First-principles data

With DD-r²SCAN, we obtain for Y on Hf's site next to interstitial H in HfZrO4 [Pc] (an ordered alloy, in its lowest form at each charge) (remark: not checked against measurements) a (+/0) charge transition level above the VBM of 0.80 eV, a linear pressure coefficient of ε(+1/0) − E_VBM of -6 meV/GPa and a d(EC − ET)/dp, +1/0 level of 20 meV/GPa.

Calculations on hydrogen at an interstitial site complexed with a titanium-for-silicon substitution in β-silicon nitride (overall spin moment 1 μB when the defect charge is 0, 0 μB when it is -1, metastable arrangement when it is -1) with HISS (remark: a lower electronic state was found; this method missed its lab check) yield a (0/−) charge transition level above the VBM of 5.66 eV and a (0/−) charge transition level below the CBM of 0.97 eV.

Calculations on a silicon-for-hafnium substitution complexed with a carbon-for-oxygen substitution in baddeleyite-type hafnia (at the O site with 4 Hf neighbors (average distance 2.20 Å), spin moment 1 μB in the +1 charge state and 0 μB in the 0 charge state) with HISS (remark: it has rearranged away from the named sites; one charge is never the lowest (negative U); this method missed its lab check) yield a (+/0) charge transition level above the VBM of 4.28 eV and a (+/0) charge transition level below the CBM of 2.29 eV.

With HISS, we obtain for Y on Al's site next to a vacancy of O in alpha-Al2O3 [R-3c] (net spin 0 μB at charge 0 and 1 μB at charge -1) (remark: this method missed its lab check) a (0/−) charge transition level above the VBM of 7.65 eV and a (0/−) charge transition level below the CBM of 1.79 eV.

Calculations on P on Si's site next to a vacancy of Si in 4H-SiC [P63mc] (on the hexagonal site of Si and the quasi-cubic site of Si, net spin 2 μB at charge -1 and 1 μB at charge -2) with DFT-r2SCAN (remark: this method missed its lab check) yield a (−/2−) charge transition level above the VBM of 1.96 eV and a (−/2−) charge transition level below the CBM of 0.64 eV.

With DD-r²SCAN, we obtain for a vacancy on the oxygen sublattice complexed with a sodium-for-zinc substitution in zinc(II) oxide (total magnetic moment 1 μB for q = 0 and 0 μB for q = -1) (remark: one charge is never the lowest (negative U)) a (0/−) charge transition level above the VBM of 2.53 eV and a (0/−) charge transition level below the CBM of 0.82 eV.

Calculations on arsenic at an interstitial site in cubic MgZn7Se8 [F-43m] (chemically ordered alloy) with r²SCAN with HSE06 band edges (remark: a lower state may be missing; the guest may have taken a host atom's site; an unsure finite-size correction; the host's gap may be too narrow) yield a (3+/+) charge transition level above the VBM of 0.41 eV and a (3+/+) charge transition level below the CBM of 2.08 eV.

Calculations on Al adsorbed on free-standing monolayer 1T-SnS2 with r²SCAN+rVV10 (remark: the adatom has sunk in, nearly as a split interstitial; such values missed their lab check) yield a (2+/+) charge transition level above the VBM of -0.17 eV, a (2+/+) charge transition level below the CBM of 2.13 eV and a Fermi-level position of the +2/+1 charge-state transition, with the vacuum level as zero of -7.29 eV.

Calculations on interstitial Ar in InAl3As4 [P-43m] (an ordered alloy) with DFT-HSE06 (remark: the carriers may be the host's own; a lower state may be missing; a charge may not be stable; this method missed its lab check) yield a (2+/0) charge transition level above the VBM of 0.28 eV and a (2+/0) charge transition level below the CBM of 1.87 eV.

Calculations on a chromium-for-zinc substitution in cubic MgZn3Se4 [P-43m] (chemically ordered alloy) with DD-RSH-CAM (remark: less sure for a partly filled d or f shell; this method missed its lab check) yield a (+/0) charge transition level above the VBM of 0.51 eV, a (+/0) charge transition level below the CBM of 2.86 eV, a (0/−) charge transition level above the VBM of 3.05 eV and a (0/−) charge transition level below the CBM of 0.32 eV.

Calculations on a gold-for-germanium substitution in alpha-quartz germania [P3121] with DD-RSH-CAM (remark: not converged with the cell's size; spin-orbit coupling matters here, and is left out; less sure for a partly filled d or f shell; the host's gap may be too wide) yield a (3+/2+) charge transition level above the VBM of 2.51 eV, a (3+/2+) charge transition level below the CBM of 5.86 eV, a (2+/0) charge transition level above the VBM of 3.76 eV and a (2+/0) charge transition level below the CBM of 4.62 eV.

With DFT-HSE06, we obtain for a zirconium-for-magnesium substitution in normal spinel magnesium aluminum oxide (remark: less sure for a partly filled d or f shell; the host's gap may be too narrow) a (2+/+) charge transition level above the VBM of 5.26 eV, a (2+/+) charge transition level below the CBM of 1.93 eV, a (+/0) charge transition level above the VBM of 6.49 eV and a (+/0) charge transition level below the CBM of 0.69 eV.

With G0W0@r²SCAN + r²SCAN+rVV10 relaxation energies, we obtain for a rhodium-for-aluminum substitution in aluminum antimonide (remark: spin-orbit coupling matters here, and is left out; less sure for a partly filled d or f shell; a charge may not be stable; not converged with the cell's size; not checked against measurements) a (2+/+) charge transition level above the VBM of 0.09 eV.

Calculations on a boron-for-magnesium substitution in orthorhombic MgZnO2 [Pmc21] (chemically ordered alloy) with DD-RSH-CAM + a hydrogenic model with r²SCAN's band mass (remark: the host's gap may be too wide; this method missed its lab check) yield a (+/0) charge transition level above the VBM of 5.65 eV and a (+/0) charge transition level below the CBM of 0.08 eV.

With DD-RSH-CAM, we obtain for a palladium-for-carbon substitution in orthorhombic silicon carbodiimide nitride [Aea2] (remark: less sure for a partly filled d or f shell; the carriers may be the host's own; a charge may not be stable) a (2+/+) charge transition level above the VBM of 1.28 eV, a (2+/+) charge transition level below the CBM of 6.18 eV, a (2−/3−) charge transition level above the VBM of 4.81 eV and a (2−/3−) charge transition level below the CBM of 2.65 eV.

With HSE06 + a hydrogenic model with r²SCAN's band mass, we obtain for Se on P's site in InAl3P4 [P-43m] (an ordered alloy) (remark: the host's gap may be too narrow; this method missed its lab check) a (+/0) charge transition level above the VBM of 2.32 eV and a (+/0) charge transition level below the CBM of 0.08 eV.

With DFT-HSE06, we obtain for an oxygen-for-phosphorus substitution complexed with a cadmium-for-gallium substitution in gallium(III) phosphide (most favourable atomic arrangement for each defect charge) (remark: not checked against measurements) a (0/2−) charge transition level above the VBM of 1.87 eV, a linear pressure coefficient of ε(0/-2) − E_VBM of 11 meV/GPa and a d(EC − ET)/dp, 0/-2 level of -31 meV/GPa.

Calculations on C on Al's site in GaAl7N8 [Cm] (an ordered alloy, on the 4b site with 4 N neighbours at a mean 1.89 Å) with DD-RSH-CAM (remark: this method missed its lab check) yield a (−/3−) charge transition level above the VBM of 5.51 eV and a (−/3−) charge transition level below the CBM of 0.48 eV.

Calculations on iron at an interstitial site complexed with a substitutional germanium atom in silicon (total magnetic moment 3 μB for q = +1 and 2 μB for q = 0) with DFT-r2SCAN (remark: the pair isn't bound at some charges; this method missed its lab check) yield a (+/0) charge transition level above the VBM of 0.17 eV and a (+/0) charge transition level below the CBM of 0.60 eV.

With r²SCAN with HSE06 band edges, we obtain for Bi on Al's site in YAG (Y3Al5O12) [Ia-3d] (on the 16a site with 6 O neighbours at a mean 1.92 Å) (remark: spin-orbit coupling matters here, and is left out; a charge may not be stable; the host's gap may be too narrow) a (2+/+) charge transition level above the VBM of 2.38 eV, a (2+/+) charge transition level below the CBM of 3.88 eV, a (+/0) charge transition level above the VBM of 2.47 eV and a (+/0) charge transition level below the CBM of 3.78 eV.

Calculations on a vacancy on the oxygen sublattice complexed with a phosphorus-for-silicon substitution in zircon (ZrSiO4) (most favourable atomic arrangement for each defect charge) with DFT-r2SCAN (remark: the spin is unsure; not checked against measurements) yield a (0/−) charge transition level above the VBM of 4.76 eV, a linear pressure coefficient of ε(0/-1) − E_VBM of -4 meV/GPa and a d(EC − ET)/dp, 0/-1 level of 31 meV/GPa.

Calculations on lithium at an interstitial site complexed with a lithium-for-gallium substitution in gallium(III) nitride (most favourable atomic arrangement for each defect charge) with HSEsol (remark: not checked against measurements) yield a (+/0) charge transition level above the VBM of 0.20 eV, a linear pressure coefficient of ε(+1/0) − E_VBM of -9 meV/GPa and a d(EC − ET)/dp, +1/0 level of 45 meV/GPa.

Calculations on hydrogen at an interstitial site complexed with a vacancy on the arsenic sublattice in gallium(III) arsenide (overall spin moment 0 μB when the defect charge is +2, 1 μB when it is +1, metastable arrangement when it is +1) with HISS (remark: one charge is never the lowest (negative U); this method missed its lab check) yield a (2+/+) charge transition level above the VBM of 1.00 eV and a (2+/+) charge transition level below the CBM of 0.72 eV.

Calculations on a substitutional nitrogen atom complexed with a substitutional beryllium atom in diamond (carbon) (most favourable atomic arrangement for each defect charge) with DFT-HSE06 yield a (0/−) charge transition level above the VBM of 1.25 eV, a linear pressure coefficient of ε(0/-1) − E_VBM of -1 meV/GPa and a d(EC − ET)/dp, 0/-1 level of 7 meV/GPa.

With r²SCAN with HSE06 band edges, we obtain for an aluminum-for-tin substitution in tetragonal zinc orthostannate [P4122] (remark: may be too deep; the carriers may be the host's own; a charge may not be stable; the host's gap may be too narrow; the carriers probably lie mostly on the host's atoms; this method missed its lab check) a (+/0) charge transition level above the VBM of 0.53 eV and a (+/0) charge transition level below the CBM of 2.74 eV.

Calculations on an osmium-for-aluminum substitution in aluminum nitride (total magnetic moment 2 μB for q = -1 and 3 μB for q = -2) with DFT-r2SCAN (remark: this method missed its lab check) yield a (−/2−) charge transition level above the VBM of 3.89 eV and a (−/2−) charge transition level below the CBM of 1.02 eV.

With DFT-HSE06, we obtain for Sr on Nb's site in ferroelectric LiNbO3 [R3c] (remark: the host's gap is unsure) a (3+/+) charge transition level above the VBM of 1.54 eV, a (3+/+) charge transition level below the CBM of 3.59 eV, a (+/−) charge transition level above the VBM of 1.81 eV, a (+/−) charge transition level below the CBM of 3.32 eV, a (−/3−) charge transition level above the VBM of 2.04 eV and a (−/3−) charge transition level below the CBM of 3.09 eV.

Calculations on a mercury-for-indium substitution in cubic indium(III) oxide (at the In site with 6 O neighbors (average distance 2.19 Å), spin moment 0 μB in the +1 charge state and 1 μB in the 0 charge state) with DFT-r2SCAN (remark: this method missed its lab check) yield a (+/0) charge transition level above the VBM of 0.37 eV and a (+/0) charge transition level below the CBM of 1.30 eV.

Calculations on N adsorbed on free-standing monolayer 1T-ZrS2 with r²SCAN+rVV10 (remark: the same atoms are lower as another defect; such values missed their lab check) yield a (+/0) charge transition level above the VBM of 0.45 eV, a (+/0) charge transition level below the CBM of 1.09 eV, a Fermi-level position of the +1/0 charge-state transition, with the vacuum level as zero of -6.35 eV, a (0/−) charge transition level above the VBM of 1.21 eV, a (0/−) charge transition level below the CBM of 0.33 eV and a Fermi-level position of the 0/-1 charge-state transition, with the vacuum level as zero of -5.59 eV.

With DFT-HSE06, we obtain for fluorine at an interstitial site complexed with a nitrogen-for-oxygen substitution in alpha-quartz silicon dioxide (total magnetic moment 1 μB for q = +1 and 0 μB for q = 0) a (+/0) charge transition level above the VBM of 1.70 eV and a (+/0) charge transition level below the CBM of 6.12 eV.

Calculations on nickel at an interstitial site in tetragonal MgZnSe2 [P-4m2] (chemically ordered alloy) with r²SCAN+rVV10 with HSE06 band edges (remark: a lower state may be missing; less sure for a partly filled d or f shell; the host's gap may be too narrow) yield a (2+/+) charge transition level above the VBM of 0.59 eV, a (2+/+) charge transition level below the CBM of 2.35 eV, a (+/0) charge transition level above the VBM of 1.71 eV and a (+/0) charge transition level below the CBM of 1.23 eV.

With DFT-HSE06, we obtain for the sulfur–vacancy pair in germanium (most favourable atomic arrangement for each defect charge) (remark: the spin is unsure) a (0/−) charge transition level above the VBM of 0.31 eV, a linear pressure coefficient of ε(0/-1) − E_VBM of -9 meV/GPa and a d(EC − ET)/dp, 0/-1 level of 60 meV/GPa.